Computed values

- MnIn2GaO6 (P1): r2SCAN+U and HSE06 (remark: signs depend on the cell's orientation) piezoelectric strain constant d31 -1.0 pC/N, piezoelectric strain constant d32 2.4 pC/N, piezoelectric strain constant d33 -8.3 pC/N, piezoelectric strain constant d34 -8.4 pC/N, piezoelectric strain constant d35 -3.0 pC/N, piezoelectric strain constant d36 -0.5 pC/N
- GaAlCrF₆ (C2): r2SCAN+U and HSE06 (remark: signs depend on the cell's orientation) piezoelectric strain constant d34 -4.1 pC/N, piezoelectric strain constant d36 22.5 pC/N
- MgMn5O8 (I-4m2): r2SCAN+U and HSE06 (remark: signs depend on the cell's orientation) piezoelectric strain constant d15 -0.9 pC/N, piezoelectric strain constant d31 0.1 pC/N
- NbOBr₃ (P-42₁m): r2SCAN+rVV10 and r2SCAN (remark: signs depend on the cell's orientation) piezoelectric strain constant d14 -0.1 pC/N, piezoelectric strain constant d36 1.8 pC/N